## Pd5Tl3(31-1) surface [C2/c, No. 15]
r2SCAN meta-GGA results
E_vac − E_F: 4.21 eV